First-principles data

Formula, Space group, Theory, Result
Ag2Rb3I5, Immm, SevenNet-l3i5+D3(BJ) (machine-learned potential), shear modulus (VRH average) 6.00 GPa; Young's modulus (Voigt–Reuss–Hill average) 16.01 GPa; Hill-averaged Poisson ratio 0.334; polycrystalline longitudinal sound velocity 2.238 km s⁻¹; shear sound speed (polycrystalline) 1.117 km s⁻¹; θ_D^el 110.8 K
MgPd2Pt, P4/mmm, PET-OMAD-S (machine-learned potential), shear modulus (VRH average) 60.43 GPa; Young's modulus (Voigt–Reuss–Hill average) 162.2 GPa; elastic constant C11 210.2 GPa; elastic constant C12 148.8 GPa; elastic constant C13 150.4 GPa; elastic constant C33 216.2 GPa
Bi2MgSrNa2, P-4m2, MACE-MPA-0 (machine-learned potential), shear modulus (VRH average) 9.55 GPa; Young's modulus (Voigt–Reuss–Hill average) 24.78 GPa; elastic constant C11 34.13 GPa; elastic constant C12 10.58 GPa; elastic constant C13 14.25 GPa; elastic constant C33 38.51 GPa
Cd6S5Se, P-3m1, MACE-MPA-0 (machine-learned potential), shear modulus (VRH average) 29.59 GPa; Young's modulus (Voigt–Reuss–Hill average) 77.59 GPa; elastic constant C11 106.7 GPa; elastic constant C12 48.44 GPa; elastic constant C13 49.51 GPa; elastic constant C33 107.2 GPa
ordered LiBa0.5Ca0.5Sb0.75As0.25, Cm, MACE-MPA-0 (machine-learned potential), shear modulus (VRH average) 25.58 GPa; Young's modulus (Voigt–Reuss–Hill average) 62.16 GPa; maximum zone-centre vibrational frequency of the computational cell 365.7 cm-1; enthalpy of mixing ΔH_mix from the P-3m1 end members Li2BaCaAs2 and Li2BaCaSb2 10.96 meV atom⁻¹; Hill-averaged Poisson ratio 0.215; polycrystalline longitudinal sound velocity 4.079 km s⁻¹
Al2SrO4, Fd-3m, PET-MAD-S 1.6+D3(BJ) (machine-learned potential), shear modulus (VRH average) 34.41 GPa; Young's modulus (Voigt–Reuss–Hill average) 96.44 GPa; elastic constant C11 179.2 GPa; elastic constant C12 154.1 GPa; elastic constant C44 65.71 GPa; Hill-averaged Poisson ratio 0.401
BeMg3Se4, P-43m, PET-OMAD-S (machine-learned potential), shear modulus (VRH average) 20.46 GPa; Young's modulus (Voigt–Reuss–Hill average) 54.24 GPa; maximum zone-centre vibrational frequency of the computational cell 437.4 cm-1; enthalpy of mixing ΔH_mix from the F-43m end members MgSe and BeSe 38.39 meV atom⁻¹; Hill-averaged Poisson ratio 0.326; polycrystalline longitudinal sound velocity 4.750 km s⁻¹
ScAuFr2Br2Cl4, I4/mmm, PET-MAD-S 1.6 (machine-learned potential), shear modulus (VRH average) 9.82 GPa; Young's modulus (Voigt–Reuss–Hill average) 25.38 GPa; elastic constant C11 24.46 GPa; elastic constant C12 17.81 GPa; elastic constant C13 7.55 GPa; elastic constant C33 80.93 GPa
In3Co2, P-3m1, PET-OMat-S (machine-learned potential), shear modulus (VRH average) 47.17 GPa; Young's modulus (Voigt–Reuss–Hill average) 121.8 GPa; elastic constant C11 153.4 GPa; elastic constant C12 74.48 GPa; elastic constant C13 55.92 GPa; elastic constant C33 194.4 GPa
LiSr2CuO4, P4/mmm, DFT (PBEsol), shear modulus (VRH average) 56.51 GPa; Young's modulus (Voigt–Reuss–Hill average) 143.0 GPa; elastic constant C11 242.7 GPa; elastic constant C12 44.07 GPa; elastic constant C13 40.58 GPa
TlCaSbBr6, P312, PET-OMAD-S (machine-learned potential), shear modulus (VRH average) 4.91 GPa; Young's modulus (Voigt–Reuss–Hill average) 13.26 GPa; elastic constant C11 26.59 GPa; elastic constant C12 16.50 GPa; elastic constant C13 10.88 GPa; elastic constant C33 14.30 GPa
ordered ZnSe0.5S0.25Te0.25, Cm, Stillinger-Weber (force field), shear modulus (VRH average) 34.10 GPa; Young's modulus (Voigt–Reuss–Hill average) 89.51 GPa; maximum zone-centre vibrational frequency of the computational cell 414.8 cm-1; enthalpy of mixing ΔH_mix from the Cm end members Zn4S3Te and Zn4Se3Te 4.823 meV atom⁻¹; Hill-averaged Poisson ratio 0.313; polycrystalline longitudinal sound velocity 4.955 km s⁻¹
MoTa4, R-3m, EAM (force field), shear modulus (VRH average) 77.65 GPa; Young's modulus (Voigt–Reuss–Hill average) 206.6 GPa; elastic constant C11 314.6 GPa; elastic constant C12 153.6 GPa; elastic constant C13 140.0 GPa; elastic constant C33 330.8 GPa
Al6P5As, P3m1, PET-OMAD-S+D3(BJ) (machine-learned potential), shear modulus (VRH average) 41.33 GPa; Young's modulus (Voigt–Reuss–Hill average) 106.7 GPa; elastic constant C11 148.5 GPa; elastic constant C12 57.65 GPa; elastic constant C13 47.92 GPa; elastic constant C33 158.5 GPa
VTaP2, Imm2, PET-MAD-S 1.6 (machine-learned potential), shear modulus (VRH average) 109.0 GPa; Young's modulus (Voigt–Reuss–Hill average) 272.2 GPa; Hill-averaged Poisson ratio 0.248; polycrystalline longitudinal sound velocity 6.229 km s⁻¹; shear sound speed (polycrystalline) 3.605 km s⁻¹; θ_D^el 488.1 K
RuTi2Si2, Immm, PET-OMat-S (machine-learned potential), shear modulus (VRH average) 85.93 GPa; Young's modulus (Voigt–Reuss–Hill average) 220.8 GPa; Hill-averaged Poisson ratio 0.285; polycrystalline longitudinal sound velocity 7.104 km s⁻¹; shear sound speed (polycrystalline) 3.898 km s⁻¹; θ_D^el 526.3 K
Sn2Pb3ZnTe6, C2/m, PET-OMAD-S (machine-learned potential), shear modulus (VRH average) 20.36 GPa; Young's modulus (Voigt–Reuss–Hill average) 52.83 GPa; Hill-averaged Poisson ratio 0.297; polycrystalline longitudinal sound velocity 3.044 km s⁻¹; shear sound speed (polycrystalline) 1.635 km s⁻¹; θ_D^el 173.6 K
GaCa4Sb, P4/mmm, PET-MAD-S 1.6 (machine-learned potential), shear modulus (VRH average) 16.98 GPa; Young's modulus (Voigt–Reuss–Hill average) 43.29 GPa; elastic constant C11 49.28 GPa; elastic constant C12 29.44 GPa; elastic constant C13 15.45 GPa; elastic constant C33 69.00 GPa
ordered In2Se2.5S0.5, Pm, PET-MAD-S 1.6 (machine-learned potential), shear modulus (VRH average) 12.65 GPa; Young's modulus (Voigt–Reuss–Hill average) 33.40 GPa; Hill-averaged Poisson ratio 0.320; polycrystalline longitudinal sound velocity 2.959 km s⁻¹; shear sound speed (polycrystalline) 1.524 km s⁻¹; θ_D^el 169.3 K
Cd4Mg2SeSTe4, C2, PET-OMAD-S (machine-learned potential), shear modulus (VRH average) 12.33 GPa; Young's modulus (Voigt–Reuss–Hill average) 34.08 GPa; maximum zone-centre vibrational frequency of the computational cell 287.2 cm-1; enthalpy of mixing ΔH_mix from the C2 end members MgCd2SeTe2 and MgCd2STe2 -0.145 meV atom⁻¹; Hill-averaged Poisson ratio 0.382; polycrystalline longitudinal sound velocity 3.386 km s⁻¹
Hf2ScLuGe8, Cm, SevenNet-0 (machine-learned potential), shear modulus (VRH average) 29.97 GPa; Young's modulus (Voigt–Reuss–Hill average) 80.06 GPa; maximum zone-centre vibrational frequency of the computational cell 207.8 cm-1; enthalpy of mixing ΔH_mix from the Amm2 end members ScHfGe4 and LuHfGe4 1.862 meV atom⁻¹; Hill-averaged Poisson ratio 0.336; polycrystalline longitudinal sound velocity 3.777 km s⁻¹
In7Au4Sb, P-43m, PET-OMAD-S (machine-learned potential), shear modulus (VRH average) 13.01 GPa; Young's modulus (Voigt–Reuss–Hill average) 36.76 GPa; elastic constant C11 88.32 GPa; elastic constant C12 61.11 GPa; elastic constant C44 12.63 GPa; Hill-averaged Poisson ratio 0.413
LaBa3, Fm-3m, PET-OMat-S (machine-learned potential), shear modulus (VRH average) 6.13 GPa; Young's modulus (Voigt–Reuss–Hill average) 16.05 GPa; elastic constant C11 18.54 GPa; elastic constant C12 11.68 GPa; elastic constant C44 9.04 GPa; Hill-averaged Poisson ratio 0.308
NbTi2C2Si, P-6m2, PET-MAD-S 1.6 (machine-learned potential), shear modulus (VRH average) 114.6 GPa; Young's modulus (Voigt–Reuss–Hill average) 286.0 GPa; elastic constant C11 318.8 GPa; elastic constant C12 108.3 GPa; elastic constant C13 143.8 GPa; elastic constant C33 274.4 GPa
Cd4HgSSeTe3, Cm, DFT (PBEsol), shear modulus (VRH average) 14.84 GPa; Young's modulus (Voigt–Reuss–Hill average) 40.18 GPa; maximum zone-centre vibrational frequency of the computational cell 256.9 cm-1; enthalpy of mixing ΔH_mix from the Cm end members Cd5SSeTe3 and Hg5SSeTe3 -9.511 meV atom⁻¹; Hill-averaged Poisson ratio 0.354; polycrystalline longitudinal sound velocity 3.264 km s⁻¹
Ga7As6Bi, I-4m2, PET-MAD-S 1.6+D3(BJ) (machine-learned potential), shear modulus (VRH average) 38.00 GPa; Young's modulus (Voigt–Reuss–Hill average) 94.51 GPa; elastic constant C11 115.9 GPa; elastic constant C12 24.48 GPa; elastic constant C13 44.17 GPa; elastic constant C33 95.24 GPa
Zn2AsBr, P-4m2, DFT (PBEsol), shear modulus (VRH average) 20.27 GPa; Young's modulus (Voigt–Reuss–Hill average) 52.97 GPa; elastic constant C11 94.31 GPa; elastic constant C12 21.60 GPa; elastic constant C13 33.62 GPa
MoTa5, P-3m1, EAM (force field), shear modulus (VRH average) 75.11 GPa; Young's modulus (Voigt–Reuss–Hill average) 200.6 GPa; elastic constant C11 312.4 GPa; elastic constant C12 154.6 GPa; elastic constant C13 142.2 GPa; elastic constant C33 321.6 GPa
Cd3ZnBa, I4mm, PET-OMat-S (machine-learned potential), shear modulus (VRH average) 9.79 GPa; Young's modulus (Voigt–Reuss–Hill average) 26.74 GPa; elastic constant C11 40.51 GPa; elastic constant C12 33.29 GPa; elastic constant C13 25.61 GPa; elastic constant C33 49.85 GPa
scheelite-type TcAgO4, -, DFT (PBEsol), shear modulus (VRH average) 10.89 GPa; Young's modulus (Voigt–Reuss–Hill average) 30.52 GPa; elastic constant C11 70.73 GPa; elastic constant C12 29.78 GPa; elastic constant C13 49.39 GPa
ordered HgTe0.25S0.75, P-43m, DFT (PBEsol), shear modulus (VRH average) 13.80 GPa; Young's modulus (Voigt–Reuss–Hill average) 38.15 GPa; maximum zone-centre vibrational frequency of the computational cell 246.7 cm-1; enthalpy of mixing ΔH_mix from the F-43m end members HgTe and HgS 24.06 meV atom⁻¹; Hill-averaged Poisson ratio 0.383; polycrystalline longitudinal sound velocity 3.069 km s⁻¹
BiBa2KO5, Immm, DFT (PBEsol), shear modulus (VRH average) 25.82 GPa; Young's modulus (Voigt–Reuss–Hill average) 69.51 GPa; Hill-averaged Poisson ratio 0.346; polycrystalline longitudinal sound velocity 4.278 km s⁻¹; shear sound speed (polycrystalline) 2.075 km s⁻¹